{"formula": "reaction Co(tmeda)Cl* + Al(CH3)2Cl2* → Co(tmeda)(CH3)Cl* + Al(CH3)Cl2* on Al/Co-terminated CoAl(110)", "case": "tmeda: tetramethylethylenediamine", "xc": "harmonic transition-state theory on optB88-vdW//rev-vdW-DF2", "remark": "the same calculation in rev-vdW-DF2 missed its lab check on barriers; a bond is so stretched that an adsorbate may be little more than its pieces; a pose with a barely broken bond is lower; the barrier may be far too high, as the path may not begin at the reactant's lowest pose; only an estimate, as no saddle converged", "log10 of the forward rate constant in s⁻¹ at 200 °C, per site at unit coverages": -17.7, "log10 of the forward rate constant in s⁻¹ at 300 °C, per site at unit coverages": -12.6, "log10 of the forward rate constant in s⁻¹ at 400 °C, per site at unit coverages": -9.0}
{"formula": "the second transition state in the aqueous cleavage of the Si-O bond of Si(OSiH3)F2-OSiH3 (a cluster model of SiO2) by H2PO4⁻", "case": "3 further explicit waters, etchant at 1 mol/L, associative path; at this point: Si-O forms", "xc": "B3LYP-D4/C-PCM", "Si–O distance to the leaving group [angstrom]": 1.705, "magnitude of the imaginary frequency ν‡ [cm-1]": 69, "forming Si–O bond distance [angstrom]": 2.846, "attack angle relative to the bond to the leaving group [deg]": 78}
{"formula": "gas-phase dissociative electron attachment e⁻ + Ti(SiMe3)Cl3 → TiCl3 + SiMe3⁻", "xc": "r²SCAN-D4//ωB97X-D3(BJ)", "remark": "not checked against measurements", "thermochemical onset at 0 K [eV]": 1.20}
{"formula": "corundum (aluminum oxide)", "case": "complex of an aluminum vacancy and a fluorine-on-oxygen substitution, charge -1, spin 1/2, about C1 symmetry, nucleus: Al with 6 O at 1.75 to 2.08 Å, 1.94 Å from the atom with the most spin", "xc": "HSE", "remark": "the isotropic part lacks core polarization", "²⁷Al isotropic hyperfine coupling constant [MHz]": -15.2, "axial hyperfine coupling constant b of ²⁷Al with A∥ = a + 2b [MHz]": 1.27}
{"formula": "the reaction Al(CH3CH(CH2)CH3)(dmap)* → Al(dmap)* + CH3CH(CH2)CH3* on Al/Ni-terminated NiAl(110)", "case": "dmap: 1-dimethylamino-2-propoxide", "xc": "r²SCAN+rVV10//rev-vdW-DF2", "remark": "this method puts whole depositions too far uphill", "reaction energy for separately adsorbed reactants and products [eV]": 0.81}
{"formula": "SiO2/Si(110) interface (model 2)", "case": "Si dangling bond (backed by three Si, a centre of the Pb family) near the interface, 2.2 Å into the Si from interface 2", "xc": "r²SCAN", "remark": "one site in one model; shallow levels aren't counted", "stable charge state at the Si VBM [e]": 0.00, "charge state of lowest formation energy at the Si conduction band minimum [e]": -1}
{"formula": "amorphous-phase InGaZnO4", "case": "O atom (bonded to 2 In, 1 Ga and 1 Zn; 2.92 Å from the defect) at interstitial H (charge -1; as H on metal; nearest metals Zn at 1.6 Å, Zn at 1.7 Å, In at 3.2 Å, In at 3.2 Å and Ga at 3.3 Å)", "xc": "r²SCAN", "remark": "such values missed their lab check; a learned potential made the glass; usually not the lowest form at this charge", "electric quadrupole coupling constant C_Q of the O-17 nucleus [MHz]": -2.99, "quadrupole asymmetry parameter η": 0.16}
{"formula": "HI adsorbed on Ru(0001) precovered with 5.9 I per nm²", "case": "1.02 nm² cell", "xc": "optB88-vdW//rev-vdW-DF2", "remark": "the same calculation in rev-vdW-DF2 missed its lab check on clean surfaces", "E_ads (negative if bound) [eV]": -0.74}